crystal  space group  case  functional  ideal shear strength [GPa]  shear strain at the peak stress [%]
Ti3N2  No. 167  plane: (0 0 1), along: 1 0 0  DFT (r2SCAN)  20.3  22